| compound | system | theory | remark | high-frequency relative permittivity |
|---|---|---|---|---|
| jacobsite (MnFe2O4) | cell and ions relaxed in r2SCAN+U | hybrid DFT (HSE06) | on the structure from r²SCAN+U | 5.33 |
| trirutile CoTa2O6 | - | revPBE | - | 6.48 |